Simulation summary

DFT-PBEsol gives the band of the bend of OH bonded to Si (mixed with the Si-O stretch of OH bonded to Si; motion of the slab's own bonds; the lower in wavenumber of 2 such; one mode per cell) at the reacting site before the step O-SiMe3* + HfCl4 → O-HfCl3* + SiMe3Cl (earlier: SiMe3(NMe2) binds at O-H and loses NMe2 as HNMe2) on SiO2(101) (α-cristobalite, 4.9 single silanols/nm²) (cell area 1.6 nm²) (remark: such values missed their lab check in r2SCAN+rVV10) a harmonic wavenumber of 874 cm-1.